| Compound | Space group | System | Theory | Remark | Direction-averaged hole mass m_h (harmonic mean) [mₑ] |
|---|---|---|---|---|---|
| rhombohedral ordered AlP0.4As0.6 | R3m, #160 | - | PBEsol | - | 0.283 |
| SiO2 | P6222 | at 4 GPa | PBE | doubtful | 3.060 |
| orthorhombic hafnium germanate | Pmn21, #31 | - | PBE | - | 1.801 |
| Hf2GeSiO8 | Cmmm | - | PBE | - | 1.676 |